crystal	symmetry	method	remark	E − E(CsCl-type) [meV atom⁻¹]
CoAl (cobalt monoaluminide)	R-3m	LDA	doubtful: it includes the strain energy of another functional's geometry	401.9
tetrataenite (FeNi)	-	MS2	doubtful: it includes the strain energy of another functional's geometry	-158.6